First-principles data

Calculations on Rb2Cu2STe in Amm2, no. 38 with r2SCAN yield an electron effective mass of 0.37 mₑ.